{"compound": "orthorhombic titanium disilicide (TiSi2)", "space_group": "Fddd", "system": "aluminum atoms randomly occupying silicon lattice sites, 11.9 per 100 lattice sites, or 18% of the Si sites", "method": "PBEsol", "typical Al–Al NN distance [Å]": 2.83, "typical distance d(Al–Ti) to the closest Ti atom [Å]": 2.61, "typical distance d(Al–Si) to the closest Si atom [Å]": 2.57, "typical Ti–Ti NN distance [Å]": 3.13, "typical distance d(Ti–Si) to the closest Si atom [Å]": 2.53, "typical Si–Si NN distance [Å]": 2.53}
{"compound": "cubic cobalt disilicide (CoSi2)", "space_group": "Fm-3m", "system": "aluminum atoms randomly occupying silicon lattice sites, 2.9 per 100 lattice sites, or 4% of the Si sites", "method": "PBEsol", "typical Al–Al NN distance [Å]": 4.14, "typical distance d(Al–Co) to the closest Co atom [Å]": 2.37, "typical distance d(Al–Si) to the closest Si atom [Å]": 2.65, "typical Co–Co NN distance [Å]": 3.72, "typical distance d(Co–Si) to the closest Si atom [Å]": 2.30, "typical Si–Si NN distance [Å]": 2.65}
{"compound": "NiSi2", "space_group": "Fm-3m", "system": "randomly placed Al atoms on Si sites, 5.8 per 100 lattice sites, or 9% of the Si sites", "method": "PBEsol", "typical Al–Al NN distance [Å]": 3.81, "typical distance d(Al–Ni) to the closest Ni atom [Å]": 2.38, "typical distance d(Al–Si) to the closest Si atom [Å]": 2.67, "typical Ni–Ni NN distance [Å]": 3.75, "typical distance d(Ni–Si) to the closest Si atom [Å]": 2.31, "typical Si–Si NN distance [Å]": 2.68}
{"compound": "cubic ruthenium monoaluminide (RuAl)", "space_group": "Pm-3m", "system": "random distribution of aluminum vacancies, 2.8 per 100 lattice sites, or 6% of the Al sites, begun with parallel moments", "method": "PBEsol", "remark": "relaxed without spin", "typical Al–Al NN distance [Å]": 2.92, "typical distance d(Al–Ru) to the closest Ru atom [Å]": 2.55, "typical Ru–Ru NN distance [Å]": 2.94}